crystal & symmetry & functional & result \\
\hline
AgInSeS & I212121 & r²SCAN+rVV10 & mass density 5.38 g/cm^3; decomposition energy ΔE$_{d}$ (compound minus competing phases) 14 meV/atom; cohesion energy 3.41 eV atom⁻¹ \\
IrGe & Pnma & DFT-r2SCAN & mass density 14.07 g/cm^3; decomposition energy ΔE$_{d}$ (compound minus competing phases) -15 meV/atom; cohesion energy 5.84 eV atom⁻¹; total DOS at the Fermi energy 0.52 per eV per atom \\
antiperovskite Mg$_{3}$AsN & - & DFT-r2SCAN & mass density 3.64 g/cm^3; decomposition energy ΔE$_{d}$ (compound minus competing phases) -34 meV/atom; cohesion energy 3.46 eV atom⁻¹ \\
ScMg$_{3}$Au$_{2}$ & Pmc2$_{1}$ & DFT-r2SCAN & mass density 7.16 g/cm^3; decomposition energy ΔE$_{d}$ (compound minus competing phases) 8 meV/atom; cohesion energy 3.25 eV atom⁻¹; total DOS at the Fermi energy 0.51 per eV per atom \\